We ran SevenNet-0 (machine-learned potential) on HfNb2Zr2N5 (space group No. 8) (remark: doubtful: the cell and its end members may not have kept one structure) and found that its mixing energy relative to Hf3Zr2N5 and Nb3Zr2N5 in the C2/m structure is -28.85 meV/atom.